Calculated properties

Mg3P2 (magnesium phosphide) in P-3m1, (11-20) facet, thickness t = 6.2 Å | PBEsol+D3 | electron affinity: 3.84 eV
HfTiO4 in C2/m, (100) surface, 15.4 Å film | GGA-PBE | electron affinity: 3.77 eV
(11-20)-oriented ordered Ga0.5In0.5As0.5Sb0.5 surface in R3m, thickness t = 8.8 Å | GGA-PBE | electron affinity: 4.02 eV
(11-20)-oriented R8 germanium surface, 12.3 Å layer with hydrogen surface passivation | GGA-PBEsol | electron affinity: 3.99 eV